Within r²SCAN+rVV10, an m-Hf0.5Zr0.5O2 (011) slab in vacuum (P21/c, 6 cation layers) (Hf/Zr/Hf/Zr plane sequence, bare faces) (remark: not checked against measurements) is found to have an average bond length d_avg of surface O coordinated to 2 metal atoms of 1.98 Å, a mean net Bader charge of surface O coordinated to 2 metal atoms of -1.21 e, an average bond length d_avg of surface O coordinated to 3 metal atoms of 2.12 Å and a mean net Bader charge of surface O coordinated to 3 metal atoms of -1.33 e. a free-standing (001) slab of tetragonal (P42/nmc) ZrO2 with 6 cation layers (indexing cell 3.6 Å × 3.6 Å × 5.2 Å, H2O uptake of 4 per 26 Å² per side) was studied in r²SCAN+rVV10 (remark: not checked against measurements; it may have no barrier to the lower form; only metastable), where its average bond length d_avg of surface O coordinated to 2 metal atoms equals 2.03 Å, its mean net Bader charge of surface O coordinated to 2 metal atoms equals -1.27 e, its average bond length d_avg of surface O coordinated to 4 metal atoms equals 2.23 Å, its mean net Bader charge of surface O coordinated to 4 metal atoms equals -1.34 e, its mean bond distance from surface OH to its 2 neighbouring cations equals 2.26 Å and its average net charge from Bader analysis of surface OH attached to 2 metal centers equals -0.70 e. Within r²SCAN+rVV10, an unsupported (101) thin film of polar orthorhombic HfO2 (space group Pmn21) with a thickness of 6 metal-atom layers (indexed with a = 3.4 Å, b = 5.1 Å, c = 3.8 Å, no adsorbates, positive and negative faces defined by the polarization of the unrelaxed slab) (remark: not checked against measurements; the film left that phase as it relaxed, and what it became depends on the search) is found to have a ⟨dM–O⟩ for μ_2-O at the positive polar surface of 2.02 Å, a mean QTAIM charge of O with 2 nearest-neighbour cations at the polarisation's positive face of -1.27 e, a ⟨dM–O⟩ for μ_3-O at the positive polar surface of 2.05 Å, a mean QTAIM charge of O with 3 nearest-neighbour cations at the polarisation's positive face of -1.28 e, a ⟨dM–O⟩ for μ_4-O at the positive polar surface of 2.23 Å and a mean QTAIM charge of O with 4 nearest-neighbour cations at the polarisation's positive face of -1.36 e.